DFT results

CsKRbIrH6 [F-43m]
functional: PET-OMAD-S+D3(BJ) (machine-learned potential)
remark: doubtful: the cell and its end members may not have kept one structure
energy of mixing ΔE_mix (reference states: Cs2RbIrH6 and K2RbIrH6, both in space group Fm-3m): 6.099 meV/atom

K3RbCdAs2 [R3m]
functional: r2SCAN+D3(BJ)-ATM
electron band mass: 0.26 mₑ

Cu2ZnSiSTe3 [Cm]
functional: optB88-vdW
remark: doubtful: the gap is so narrow that the bands may be inverted
hole conductivity effective mass (directional harmonic mean): 0.145 mₑ

Be6S5O [P31m], +0.8% biaxial strain in the (0001) plane
functional: r2SCAN+D3(BJ)
volume per atom: 13 Å3/atom

SiTe2 [Ibam], at 6 GPa
functional: r2SCAN+D3(BJ)
lowest zone-center optical phonon frequency (negative if imaginary): 57.31 cm^-1

Sr2AuP [R3m]
functional: r²SCAN
calculated band gap: 0.6 eV

BeO [P42/mnm]
functional: PET-OMAD-S (machine-learned potential)
Hill shear modulus: 115.2 GPa
polycrystalline Young's modulus (Hill): 289.6 GPa
single-crystal elastic constant C11: 300.2 GPa
single-crystal elastic constant C12: 148.8 GPa
single-crystal elastic constant C13: 117.8 GPa
single-crystal elastic constant C33: 429.9 GPa
lab value: BeO (P63mc): shear modulus = 143 GPa (density 2.84 g/cm3, not fully dense); BeO (wurtzite, P63mc): Young's modulus = 310 GPa (ceramic, 298 K)

Zr2TaRu6Al3 [Cmmm]
functional: PET-OMAD-S (machine-learned potential)
lowest zone-center optical phonon frequency (negative if imaginary): 110.8 cm^-1

Pt3Ge2 [Cmcm]
functional: HSE06
average DOS within approximately ±0.4 eV of the Fermi level: 0.301 states/eV per atom

In3S2 [R-3m]
functional: GGA-PBEsol
volume per atom: 24 Å3/atom

Cs4InF5 [I4]
functional: r²SCAN
volumetric mass density: 4.814 g/cm³
mean distance to the closest neighbouring atom: 2.690 Å
a-axis lattice constant: 9.152 Å
lattice parameter c: 6.107 Å
mean radius of the first coordination shell around the indium site: 2.146 Å

In3GaPSb3 [Pm]
functional: SOGGA
bulk elastic modulus: 50 GPa

PdAg3N [Pm-3m]
functional: OFR2
average DOS within approximately ±0.2 eV of the Fermi level: 0.141 states/eV per atom

K2SnZn2Te4 [C2/m]
functional: r²SCAN
hole conductivity effective mass (directional harmonic mean): 0.528 mₑ

W3TaSi2C6 [P3m1]
functional: GGA-PBEsol
average DOS within approximately ±0.4 eV of the Fermi level: 0.466 states/eV per atom

Ca6Se4S [C2]
functional: HSE06
calculated band gap: 0.9 eV

Ba2LuAuO6 [Fm-3m]
functional: GGA-PBEsol
static ε_r: 21

TiMoRu [P4/nmm]
functional: SevenNet-l3i5 (machine-learned potential)
lowest zone-center optical phonon frequency (negative if imaginary): 89.43 cm^-1

FrLi3S2 [P-3m1]
functional: BLYP+D4+SOC
lowest zone-center optical phonon frequency (negative if imaginary): 38.14 cm^-1

Mg2Sn2Se3Te [Cm], (100) plane strained biaxially by -1%
functional: r²SCAN
lowest zone-center optical phonon frequency (negative if imaginary): 50.00 cm^-1

Zn5Al2S8 [I-4m2]
functional: GGA-PBEsol
calculated band gap: 2.4 eV

SrB2PtO6 [R-3]
functional: PET-MAD-S 1.6 (machine-learned potential)
volume per atom: 12 Å3/atom

CuSnSb [Pmn21]
functional: r²SCAN
volume per atom: 23 Å3/atom

CaCu4As2 [R-3m], shear strain of +2.25% between the [0001] and [1-100] directions
functional: PET-OMAD-S (machine-learned potential)
remark: without LO-TO splitting
highest phonon wavenumber at q = 0 (without LO–TO splitting): 222 cm^-1